Calculated properties

formula; case; theory; remark; nickel-nitrogen distance in the activated complex (bond being broken) [Å]; transition-state imaginary-mode wavenumber with immobile slab atoms, sign dropped [cm^-1]; Bader charge on the adsorbate in the transition state (net) [e]; zero-point energy contribution to the forward activation barrier [eV]
reaction Ni(iPr-amd)2* → Ni(iPr-amd)* + iPr-amd* on Al/Ni-terminated NiAl(110) precovered with 1.8 CH3CH(CH2)CH3 per nm²; 1.64 nm² cell, iPr-amd: N,N'-diisopropylacetamidinate; rev-vdW-DF2; "the barrier may be far too high, as the path may not begin at the reactant's lowest pose; the surface itself rearranges; the layer rearranges into a higher form than its reference, and a lower one may exist"; 2.86; 65; -1.11; 0.00